## InAl7N8 (space group Cm), Gd on In's site, an ordered alloy, with chemical potentials relative to the elements of -3.45 eV for Gd and 0 eV for In
r2SCAN with HSE06 band edges + a polaron self-interaction correction results
remark: the guest's 4f shell is frozen; not checked against measurements
formation energy with Fermi level at valence band top (charge +1): 1.25 eV

## SiH3 on the bare p(2×2)-reconstructed Si(100) surface with buckled dimers, 0.85 intact molecules per nm²
r2SCAN+rVV10 results
remark: at best metastable, as a reacted form is lower in r2SCAN+rVV10
vacuum level shift on adsorption: -0.13 eV
magnitude of the adsorbate's Hirshfeld spin moment: 0.00 μB

## hydroxylated monoclinic ZrO2(-111) surface (4.5 bridging OH/nm²), surface O atom (bonded to 2 Zr, and to Zr of the adsorbate; 0.4 Å below the adsorbate-free surface's top heavy atom) beside the adsorbed product of the step (O)2Zr(C5H5)(NMe2)* + H2O → (O)2Zr(C5H5)(OH)* + HNMe2 (earlier: ZrCp(NMe2)3 binds at O-H and loses NMe2 as HNMe2, then the grafted group loses NMe2 as HNMe2 to another O-H), surface coverage 0.75 nm⁻²
r2SCAN on r2SCAN+rVV10 geometries results
remark: the product may have lower forms
Bader charge of O (ground state): -1.31 e
Bader charge of O (with the core hole, counting its charge): -0.81 e

## VSi2 (vanadium disilicide) (space group P6222), (10-13) slab, outer planes as cut: Si2/Si/V2/Si at depths of 0.0/0.3/0.6/1.0 Å
r2SCAN+rVV10//rev-vdW-DF2 results
remark: not checked against measurements
surface energy (at mid-range chemical potentials): 2.63 J/m2

## interstitial H near the interface of amorphous Al2O3 on amorphous InGaZn4O7, 4.5 Å into the amorphous Al2O3 from interface 1, bonded to 1 O at charge +1, bonded to 2 Al at charge -1
HSE06 results
remark: one site in one model; shallow levels aren't counted
stable charge across the gap of amorphous InGaZn4O7: 1 e

## 180° ferroelectric domain wall lying in the (10-10) plane of wurtzite Al0.574Mg0.213Zr0.213N, inversion boundary IDB* with zigzag structure, one sample of random alloy disorder on 216 sites
LDA on r2SCAN+rVV10 geometries results
remark: not checked against measurements
wall energy: 172 mJ/m²

## amorphous InGaZnO4 with a low mass density of 5.24 g cm⁻³, Ga atom (bonded to 4 O; 2.54 Å from the defect) at interstitial H (charge -1; as a hydroxyl; nearest metals Ga at 2.5 Å, In at 2.8 Å, Zn at 3.1 Å, Ga at 3.2 Å and Zn at 5.4 Å)
LAK on r2SCAN geometries results
remark: such values missed their lab check; a learned potential made the glass; it may ionize in a larger cell; metals trap two of the electrons, and in HSE06 such forms are almost never as stable as charge +1; includes a lasting rearrangement of the glass
quadrupole coupling C_Q of ⁷¹Ga: 17.4 MHz

## gaseous Ru(allyl)(CO)2, name: (allyl)dicarbonylruthenium
binary-encounter-Bethe (BEB) theory on Hartree-Fock orbitals with an ωB97M-V threshold results
remark: not checked against measurements; Hartree-Fock's electronic state may differ from DFT's
electron-impact ionization rate coefficient (Maxwellian electrons, kT = 2 eV): 5.9e-16 m³/s
electron-impact ionization rate coefficient (Maxwellian electrons, kT = 3 eV): 4e-15 m³/s
electron-impact ionization rate coefficient (Maxwellian electrons, kT = 5 eV): 2.3e-14 m³/s
electron-impact ionization rate coefficient (Maxwellian electrons, kT = 10 eV): 1.2e-13 m³/s

## gas-phase reaction [Y(NHtBu)3]2 → 2 Y(NHtBu)3
r2SCAN-D4//PBE0-D3(BJ) results
remark: not checked against measurements
dissociation enthalpy at 298 K: 242.2 kJ/mol

## cubic indium(III) oxide, v_O-H_i associate, net magnetization 1 μB (q = +2), 0 μB (q = +1), metastable geometry for q = +1
r2SCAN results
remark: one charge is never the lowest (negative U); the pair isn't bound at some charges
mass-weighted displacement ΔQ between the charge states (+2/+1): 2.42 amu^½ Å
largest displacement of an atom between the charge states (+2/+1): 0.12 Å

## amorphous In-Ga-Zn-O (In:Ga:Zn = 5:1:3), Ga atom (bonded to 4 O; 2.36 Å from the defect) at interstitial H (charge -1; as a hydroxyl; nearest metals Ga at 2.4 Å, Ga at 2.5 Å, In at 2.6 Å, Zn at 3.0 Å and In at 3.1 Å)
HSE06 on r2SCAN geometries results
remark: such values missed their lab check; a learned potential made the glass; it may ionize in a larger cell; metals trap two of the electrons, and in HSE06 such forms are almost never as stable as charge +1; includes a lasting rearrangement of the glass
quadrupole coupling C_Q of ⁷¹Ga: 19.7 MHz

## gaseous C2F5CN, name: pentafluoropropionitrile
r2SCAN-D4//ωB97X-D3(BJ) results
remark: not checked against measurements
adiabatic electron affinity (the anion is much stretched): 0.77 eV
anion vertical detachment energy (the anion is much stretched): 3.01 eV

## BAs (space group F-43m), slip by 1/6[11-2] on (111), in the glide set, beside an intrinsic fault, as in twinning
r2SCAN results
remark: not checked against measurements
unstable stacking fault energy (relaxed only along the normal, relative to the perfect crystal): 2517 mJ/m²
fraction of the slip at the energy's maximum (relaxed only along the normal): 0.5
greatest restoring stress (relaxed only along the normal): 42.77 GPa
fault energy after the whole slip (relaxed only along the normal, relative to the perfect crystal): 37.2 mJ/m²

## reaction Ru(Me-amd)2* → Ru(CH3NC(CH2)NCH3)(Me-amd)* + H* on Ru(10-11), Me-amd: N,N'-dimethylacetamidinate
RPBE//rev-vdW-DF2 results
activation barrier from the adsorbed reactant: 0.34 eV

## layered hexagonal (held flat) Al0.67Sc0.33N with B on 8.33% of the cation sites, clamped to the wurtzite phase's (0001) plane at 0% biaxial strain, one quasi-random Al28Sc16B4N48 cell
r2SCAN+rVV10 results
remark: not checked against measurements
energy relative to the wurtzite film: 191.8 meV per formula unit

## V/InSe monolayer with one upper-face Se monovacancy (one V atom, no substrate)
HSE06+rVV10 on r2SCAN+rVV10 geometries results
remark: the same calculation in r2SCAN+rVV10 missed its lab check
binding energy (at its deepest site, against the free atom, positive if bound): 3.61 eV
energy relative to the free atom (at the transition state for passing through): -1.98 eV
energy relative to an adatom on the pristine sheet (at its deepest site): -2.25 eV
energy relative to an adatom on the pristine sheet (at the transition state for passing through): -0.62 eV

## gas-phase dissociation SiH2(SiMe3)⁻ → SiH2⁻ + SiMe3
ωB97M-V//ωB97X-D3(BJ) results
remark: not checked against measurements
dissociation energy at 0 K: 3.11 eV

## the reaction Al(N(CH3)2)2* + TiCpCl3* → Al(N(CH3)2)2Cl* + TiCpCl2* on Al-terminated Al3Ti(110)
r2SCAN+rVV10//rev-vdW-DF2 results
remark: this method puts whole depositions too far uphill; may include the slab's own magnetism
reaction energy (each species adsorbed separately): -1.25 eV

## β-silicon nitride (space group P63/m), C_Si-v_Si associate, charge 0, spin 1, about C1 symmetry, nucleus: Si with 4 N at 1.72 to 1.74 Å, 1.72 Å from the atom with the most spin
DD-PBE0 on HSE06 geometries results
remark: the ground state is unsure; the isotropic part lacks core polarization
isotropic ²⁹Si hyperfine coupling a: 14.4 MHz
axial ²⁹Si hyperfine coupling b (A∥ = a + 2b): -0.73 MHz

## single In atom on Se-deficient freestanding monolayer 1H-WSe2, two neighbouring Se atoms removed from the top surface
RPBE on r2SCAN+rVV10 geometries results
remark: not checked against measurements
barrier to pass through the sheet from where it lands (from above): 4.71 eV
barrier to pass through the sheet from where it lands (from below): 4.10 eV

## Zr(NMe2)4 adsorbed on TiN(111), with a full layer of O in the places of the next N, 0.68 intact molecules per nm²
r2SCAN+rVV10 results
remark: not checked against measurements; partly dissociated, with a bond stretched by over 18%; an idealized termination; at best metastable, as a reacted form is lower in r2SCAN+rVV10; a bond of the surface opens
adsorption energy (negative if bound): -2.47 eV

## amorphous Ga2O3, Ga atom (neighbours O at 1.84, 1.85, 1.85 and 1.90 Å; nearest metal Ga at 2.82 Å; 2.01 Å from the defect) at an O vacancy (charge +2; the missing O was bonded to 3 Ga; nearest metals Ga at 2.0 Å, Ga at 2.1 Å, Ga at 2.7 Å, Ga at 3.0 Å and Ga at 3.0 Å)
HSE06 on r2SCAN geometries results
remark: such values missed their lab check; a learned potential made the glass
quadrupole coupling C_Q of ⁷¹Ga: 32.0 MHz
field-gradient asymmetry η: 0.63

## the gas-phase dissociative electron attachment e⁻ + ZnCpEt → ZnCp⁻ + C2H5
B2GP-PLYP-D3(BJ)//ωB97X-D3(BJ) results
remark: not checked against measurements
thermochemical threshold energy at 0 K: 0.87 eV

## F on O's site in amorphous In-Zn oxide (In:Zn = 2:1), at an O site originally bonded to Zn at 1.90 Å, In at 2.05 Å, In at 2.08 Å, Fermi level at the conduction band minimum, against ½F2 and ½O2
HISS results
remark: a learned potential made the glass; not checked against measurements; one site in one model; the ion has left its site, so it's more like an interstitial near a neutral vacancy; includes a lasting rearrangement of the glass
formation energy (charge -1): 0.11 eV